{"formula": "In2Se", "sg": "P63/mmc", "case": "neutral Se vacancy, 24-atom cell, In-rich", "xc": "PET-OMAD-S (machine-learned potential)", "formation enthalpy [eV]": 0.8}
{"formula": "InAl2As3", "sg": "Cmc21", "case": "(100) surface, 12.3 Å film", "xc": "WC", "E_vac − E_CBM [eV]": 3.8}
{"formula": "Hf2TiS5Se", "case": "antimony substitutional on hafnium (Sb_Hf) (next to 6 S) in a sheet, 16.7% Sb substitution", "xc": "TASK", "remark": "doubtful", "work function Φ [eV]": 5.9}
{"formula": "Ti10Ga6N", "sg": "P-31m", "case": "tin substitutional on titanium (Sn_Ti) (site 1 of 3), 1/20 substitution", "xc": "r²SCAN", "unit-cell parameter a [Å]": 7.595, "length of lattice vector c [Å]": 5.270, "average distance from the dopant site to its 8 nearest neighbors [Å]": 2.758, "change in cell volume per atom [%]": 1.062}
{"formula": "chalcopyrite CuBSe2", "case": "sodium substitutional on copper (Na_Cu), 1/8 substitution", "xc": "DD-r²SCANH", "calculated max. energy gap near EF [eV]": 2.326, "calculated HOMO-LUMO energy gap ΔEHL [eV]": 2.326}
{"formula": "CuO", "sg": "P42/mmc", "case": "Pd substituting for Cu, 12.5% Pd", "xc": "r²SCAN", "unit-cell parameter a [Å]": 2.917, "length of lattice vector c [Å]": 5.152, "average distance from the dopant site to its 4 nearest neighbors [Å]": 2.020, "change in cell volume per atom [%]": 2.123}
{"formula": "BaSbAs2", "sg": "C2/m", "case": "bismuth substitutional on antimony (Bi_Sb), 1/8 substitution", "xc": "HSE", "electronic density of states near the Fermi level (within about 0.4 eV) [states/eV per atom]": 0.047}
{"formula": "La6BiSe5", "sg": "C2/m", "case": "(010) surface, 13.0 Å film", "xc": "HSE", "electronic density of states near the Fermi level (within about 0.2 eV) [states/eV per atom]": 0.347}